Formula	Space group	Case	Functional	Result	experiment
chalcopyrite CdSiAs2	I-42d	-0.75% biaxial strain in the (100) plane	revM06	calculated minimum vertical band gap 2.843 eV	unstrained CdSiAs2 (I-42d): band gap = 1.6 eV
LaLuAl<sub>2</sub>O<sub>6</sub>	#155	-	r2SCAN0	calculated minimum vertical band gap 7.881 eV	-
Cd3Pb5O8	Cm	-	GW (G0W0 from r2SCAN)	calculated minimum vertical band gap 2.734 eV	-
In<sub>3</sub>Al<sub>2</sub>PSb<sub>4</sub>	#5	-	DFT (PBEsol)	calculated minimum vertical band gap 0.488 eV	-
In<sub>2</sub>Al<sub>2</sub>BP<sub>5</sub>	#8	under biaxial strain of +2.4% in the (010) plane	GW (G0W0 from r2SCAN)	calculated minimum vertical band gap 1.603 eV	-
TlHBr2	I4/mcm	+1.5% shear strain between [110] and [001]	hybrid DFT (HSE06)	calculated minimum vertical band gap 3.456 eV; reciprocal of the direction-averaged inverse hole effective mass 0.604 mₑ; strain energy 0.111 meV per atom; shear component of the stress tensor 0.074 GPa	-
Li<sub>2</sub>Ta<sub>2</sub>SeTe<sub>3</sub>	#156	at 4 GPa	hybrid DFT (HSE06)	calculated minimum vertical band gap 1.242 eV; reciprocal of the direction-averaged inverse hole effective mass 0.634 mₑ	-
C<sub>6</sub>H<sub>12</sub>N<sub>2</sub>O<sub>8</sub>	#2	at 6 GPa	TASK	calculated minimum vertical band gap 4.402 eV	-